PET-OMAD-S (machine-learned potential) gives HfOS (space group P2₁3) a bulk modulus B_0 of 142 GPa. DFT (PBEsol) gives bcc Mo a bulk modulus B_0 of 281 GPa. Measurements on it find a bulk modulus of 261.2 GPa (bcc, polycrystal, 298 K). DFT (r2SCAN) predicts that rock-salt LaS (space group Fm-3m) has a bulk modulus B_0 of 85 GPa. When it is measured, the bulk modulus is 89 GPa. DFT (PBEsol) predicts that ordered Sc₀.₅Al₀.₅N (space group P3m1) (ε_biax = +2.4% in the (0001) plane) has a bulk modulus B_0 of 101 GPa. DFT (PBEsol) gives fcc Au a bulk modulus B_0 of 176 GPa. Experiment gives it a bulk modulus of 167 GPa (fcc, 298 K). DFT (PBEsol) gives CoRu3Al4 (space group Im-3m) a bulk modulus B_0 of 212 GPa. PET-MAD-S 1.6 (machine-learned potential) gives MgGeN₂ (space group P3m1) a bulk modulus B_0 of 137 GPa. DFT (PBEsol) predicts that BaPb2As2 (space group P-3m1) has a bulk modulus B_0 of 37 GPa. DFT (PBEsol) predicts that LiRuGa₂ (space group Fm3̄m) has a bulk modulus B_0 of 132 GPa. PET-OMAD-S (machine-learned potential) predicts that wurtzite HgS (space group P63mc) has a bulk modulus B_0 of 58 GPa. In the lab, HgS (cinnabar) shows a bulk modulus of 19.4 GPa (isothermal, powder XRD). PET-OMAD-S (machine-learned potential) predicts that TiWC (space group I4̄m2) has a bulk modulus B_0 of 208 GPa. PET-OMAD-S (machine-learned potential) gives IrHg2 (space group P4/mmm) a bulk modulus B_0 of 127 GPa.